Computed values

r²SCAN run on Y3ZnS2 in Cmcm, spin-orbit: if heavy finished: logarithmically averaged phonon energy ħω_log = 12.4 meV, London magnetic penetration depth of the defect-free crystal (r2SCAN plus any SOC correction) = 68 nm, ξ_0 (clean limit, r2SCAN + any SOC correction) = 274 nm, relative width of the superconducting gap distribution on the Fermi surface in r2SCAN, with any spin-orbit coupling correction = 52 %, λ_ep⟨(ħω)²⟩ in r²SCAN, including any correction for spin–orbit coupling = 138 meV²
PBEsol run on cubic Ni₃Sn₇ in Im3̄m finished: logarithmically averaged phonon energy ħω_log = 9.3 meV, λ_L (clean limit) = 61 nm, intrinsic coherence length ξ_0 = 201 nm, Fermi-surface variation of the superconducting energy gap Δ = 23 %, λ_ep⟨(ħω)²⟩ = 86 meV²
PBEsol run on monoclinic Ca₃CuSr in P2₁/m finished: logarithmically averaged phonon energy ħω_log = 8.4 meV, λ_ep⟨(ħω)²⟩ = 25 meV²
PBEsol run on CoIn3 in P42/mnm finished: logarithmically averaged phonon energy ħω_log = 10.6 meV, λ_ep⟨(ħω)²⟩ = 37 meV²